{"compound": "ordered InP0.5Sb0.5", "space_group": "Cm", "method": "DFT (LDA)", "enthalpy of formation [eV per atom]": 0.03}